DFT results

Calculations on gaseous B2(OH)4⁺ (doublet, cation of: tetrahydroxydiboron) with ωB97X-D3(BJ) (remark: the ion is at best metastable) yield a least positive Hirshfeld partial charge among the OH groups of 0.05 e, a maximum Hirshfeld group charge q_max(OH) of 0.06 e, a Hirshfeld charge on each B atom of 0.39 e, a lowest spin population on any one OH group from Hirshfeld analysis of 0.07, a highest spin population of a single OH unit from Hirshfeld analysis of 0.13 and a spin population (Hirshfeld) of each boron atom of 0.30.

With ωB97X-D3(BJ), we obtain for gaseous CO(OH)2⁺ (doublet, cation of: carbonic acid) a least positive Hirshfeld partial charge among the OH groups of 0.24 e, a maximum Hirshfeld group charge q_max(OH) of 0.25 e, a q_Hirshfeld(C) of 0.39 e, a stockholder (Hirshfeld) charge on the O atom that carries no H of 0.13 e, a lowest spin population on any one OH group from Hirshfeld analysis of 0.02 and a highest spin population of a single OH unit from Hirshfeld analysis of 0.06.